{"formula": "a free-standing (100) film of 4 cation layers cut from polar orthorhombic (Pca21) HfO2", "case": "polar axis c, with 2 H2O taken up on each face per 25 Å² cell", "xc": "HSE06 on r2SCAN+rVV10 geometries", "remark": "the same calculation in r2SCAN+rVV10 missed its lab check", "specific surface energy (mean of both faces, relative to the crystal and free H2O at 0 K) [J m⁻²]": 0.03, "ΔE per adsorbed H2O with respect to the clean film (negative when adsorption is favored) [eV]": -1.141}